DFT results

| Formula | Case | Functional | Remark | Solution energy (taking up monoclinic NbON and giving off monoclinic ZrO2) [eV per Nb] | Change on doping in the vacuum-level step (face near the dopants minus far face) [eV] |
|---|---|---|---|---|---|
| a free-standing (001) film of 6 cation layers cut from monoclinic (P21/c) ZrO2 | 2×1 cell, bare, doped with 1 Nb for Zr and 1 N for O per 54 Å² cell, dopants in the outermost cation layer | LDA on r2SCAN+rVV10 geometries | not checked against measurements | -0.081 | -0.27 |